DFT results

Formula, Case, Method, Remark, Result
gas-phase dissociative ionization e⁻ + GaH3(OMe2) → GaH3 + Me2O⁺ + 2 e⁻, -, CCSD(T)//ωB97X-D3(BJ), not checked against measurements, thermodynamic threshold energy at 0 K 10.61 eV
gas-phase ion-pair dissociation e⁻ + V(O)H2 → V(O)H⁺ + H⁻ + e⁻, -, ωB97M-V//ωB97X-D3(BJ), not checked against measurements, thermodynamic threshold energy at 0 K 9.84 eV
pristine ruthenium (0001) substrate, "surface Ru atom (bonded to H and 9 Ru; level with the adsorbate-free surface's top heavy atom; one of 3 alike) beside the adsorbed product of the step Pt(MeCp)Me3 → C9H15Pt* + H* (Pt(MeCp)Me3 dissociates at a C-H bond of the ring's methyl), coverage 0.99 per nm²", r²SCAN ΔSCF on r²SCAN+rVV10 geometries, "its lab check passed, but had no case like this; the product may have lower forms", "Ru 3d5/2 binding energy (referenced to the Fermi level, calibrated to one measured line) 279.65 eV; ΔE_B(Ru 3d5/2) relative to the substrate line -0.35 eV; initial-state term of ΔE_B(Ru 3d5/2) relative to the substrate line -0.28 eV; final-state relaxation term in BE(Ru 3d5/2) − BE(substrate Ru 3d5/2) -0.07 eV"
gaseous GeH2(C2H4), name: (ethylene)dihydridogermanium, ωB97X-D3(BJ), -, Ge–H interatomic distance (central atom to ligand) 1.571 Å; minimum center–ligand bond length r(Ge–C) 2.225 Å; maximum centre-to-ligand Ge–C distance 2.444 Å; C2H4-Ge-H angle 89 degrees; angle H-Ge-H 98 °
(101) surface of α-cristobalite SiO2 with 4.9 fluorine atoms per square nanometer, "etch step (*O)SiF3 + CF2(g) → SiF3-CF2-*O (CF2 inserting into the Si-O back bond; once the site has reacted with 2 HF), 1.63 nm² cell", transition-state theory on rev-vdW-DF2//r²SCAN+rVV10, r2SCAN+rVV10 missed its lab check on barriers, log10 of the elementary-step rate per free surface site in s⁻¹ from the gas at p = 1 Torr and T = 25 °C -6.7; log10 of the elementary-step rate per free surface site in s⁻¹ from the gas at p = 1 Torr and T = 250 °C -3.7; log10 of the elementary-step rate per free surface site in s⁻¹ from the gas at p = 1 Torr and T = 600 °C -1.9; log10(k/s⁻¹) for barrier crossing from the adsorbed state at 25 °C -2.6; log10(k/s⁻¹) for barrier crossing from the adsorbed state at 250 °C 3.1; log10(k/s⁻¹) for barrier crossing from the adsorbed state at 600 °C 6.1
"amorphous Si3N4 with F and NH surface densities of 4.3 and 4.3 nm⁻², respectively", "etch step (*N)2SiF2 + HF(g) + H2O(g) → (*N)SiF3 + *NH + H2O(g) (HF breaking the Si-N back bond, with H2O as the proton's relay; once the site has reacted with 1 HF), at the Si that starts bonded to F at 1.58, F at 1.58, N at 1.72 and N at 1.74 Å, whose 1.72 Å bond breaks, 1.16 nm² cell", HSE06-D3(BJ)//r²SCAN+rVV10, "not checked against measurements; a better way to the gas may need less; its edge-sharing tetrahedra may be unusually reactive; one patch of a glass that a learned potential made; one site of one small amorphous model; the surface is metastable, as it has a lower form", desorption energy of the gas-phase product 0.45 eV
gas-phase C2H4⁺ formation via e⁻ + SnCl2(C2H4) → SnCl2 + C2H4⁺ + 2e⁻, -, r²SCAN-D4//ωB97X-D3(BJ), not checked against measurements, thermodynamic threshold energy at 0 K 10.53 eV
Ti-doped antipolar orthorhombic Pbca HfO2 with 6.25% of the cation sites occupied by Ti, "clamped to the polar phase's (111) plane at +1% biaxial strain, in its own lowest orientation, one quasi-random Hf30Ti2O64 cell", r²SCAN+rVV10, -, volume/cation 33.06 Å^3; mean of the two in-plane normal stresses (positive in tension) 5.3 GPa